## Y5Mg4In17Sn4N30 (space group P3), temperature: 300, grain: 50
Boltzmann equation in PET-MAD, on a structure that the potential relaxed and DFT didn't results
share of the heat-carrying phonons' scattering that is by four-phonon collisions at 300 K by the Boltzmann equation in a learned potential: 6.0 %
free path beyond which half of the heat is carried at 300 K by the Boltzmann equation in a learned potential: 245.8 nm
lattice thermal conductivity along a at 300 K by the Boltzmann equation in a learned potential: 22.87 W/(m K)
lattice thermal conductivity along b at 300 K by the Boltzmann equation in a learned potential: 22.87 W/(m K)
lattice thermal conductivity along c at 300 K by the Boltzmann equation in a learned potential: 15.35 W/(m K)
mean lattice thermal conductivity in grains of 50 nm at 300 K by the Boltzmann equation in a learned potential: 5.40 W/(m K)